First-principles data

Bi2Se2ICl (space group Pmn21) | DFT-r2SCAN (remark: doubtful: the cell and its end members may not have kept one structure) | energy of mixing from BiSeI and BiSeCl in the Pnma structure 12.90 meV/atom